First-principles data

With PBEsol molecular dynamics, we obtain for one impact of a neutral 15 eV Ar atom on monolayer of MoS2 (incident along the normal, on a line that passes 1.44 Å from S at the top and 1.89 Å from S at the top, slab at 0 K) (remark: not checked against measurements; one trajectory, not a mean) a number of ruptured substrate bonds in the final configuration of 0.00.
Calculations on one impact of a neutral 6.8 eV Xe atom on bare Pt(111) (incident at 30° from the normal, on a line that passes 0.97 Å from Pt at the top and 1.60 Å from Pt at the top, slab at 0 K) with r2SCAN molecular dynamics (remark: not checked against measurements; one trajectory, not a mean) yield a number of ruptured substrate bonds in the final configuration of 0.00.
With r2SCAN molecular dynamics, we obtain for one impact of a neutral 25 eV Ar atom on chlorinated monoclinic HfO2(-111), with 2.3 terminal Cl and 6.9 bridging Cl per nm² (incident along the normal, aimed at a point 0.1 Å from the highest Hf atom, on a line that passes 0.10 Å from Hf at the top and 1.27 Å from O 1.5 Å below the top, slab at 0 K) (remark: not checked against measurements; one trajectory, not a mean) a number of ruptured substrate bonds in the final configuration of 0.00.
With RPBE molecular dynamics, we obtain for one impact of a neutral 35 eV Ar atom on W(110) without adsorbates (incident along the normal, aimed at a point 0.1 Å from the highest W atom, on a line that passes 0.10 Å from W at the top and 1.48 Å from W 2.1 Å below the top, slab at 0 K) (remark: not checked against measurements; one trajectory, not a mean) a number of ruptured substrate bonds in the final configuration of 0.00.
With r2SCAN molecular dynamics, we obtain for one impact of a neutral 25 eV H atom on Br-passivated 2×1 Si(100) surface with each dimer atom capped by a single Br (incident along the normal, on a line that passes 0.93 Å from Br 2.1 Å above the top and 0.70 Å from Si at the top, slab at 0 K) (remark: not checked against measurements; the slab is thin for this impact; one trajectory, not a mean) a number of ruptured substrate bonds in the final configuration of 0.00.
Calculations on one impact of a neutral 15 eV Ar atom on Cu(111) without adsorbates (incident along the normal, aimed at a point 0.1 Å from the highest Cu atom, on a line that passes 0.10 Å from Cu at the top and 1.36 Å from Cu 2.1 Å below the top, slab at 0 K) with PBEsol molecular dynamics (remark: not checked against measurements; one trajectory, not a mean) yield a number of ruptured substrate bonds in the final configuration of 0.00.
With r2SCAN molecular dynamics, we obtain for one impact of a neutral 56 eV Ar atom on graphite cut parallel to the (0001) plane (incident along the normal, aimed at a point 0.1 Å from the highest C atom, on a line that passes 0.10 Å from C at the top and 1.36 Å from C at the top, slab at 0 K) (remark: not checked against measurements; the whole top sheet rose, which only so small a cell allows; one trajectory, not a mean) a number of ruptured substrate bonds in the final configuration of 0.00.
With r2SCAN molecular dynamics, we obtain for one impact of a neutral 25 eV Ar atom on rearranged form of amorphous SiO2 with F (incident along the normal, aimed at a point 0.1 Å from the middle of the widest gap between the top atoms, on a line that passes 1.84 Å from F 0.5 Å below the top and 1.56 Å from O 1.2 Å below the top, slab at 0 K) (remark: not checked against measurements; one trajectory, not a mean; a learned potential made the glass) a number of the slab's bonds left broken (between the atoms that remain, after relaxing) of 2 and a number of new bonds in the slab (between the atoms that remain, after relaxing) of 2.